Simulation summary

crystal & case & theory & remark & Mo–O distance of the forming or breaking bond in the activated complex [Å] & Mo–C distance of the forming or breaking bond in the activated complex [Å] \\
\hline
OH-terminated amorphous Al2O3 (7.2 OH nm⁻²) & reaction [C5HF6O2]* + Mo(CO)6 → [C5HF6O2]Mo(CO)5* + CO at a full inhibitor layer of hexafluoroacetylacetone (enol) (bound by Hhfac + OH* → C5HO2F6* + H2O; 2.7 per nm²), less one molecule per cell,, 1.11 nm² surface unit cell & r2SCAN+rVV10 & one patch of a glass that a learned potential made; the slab has a lower form & 3.07 & 3.50 \\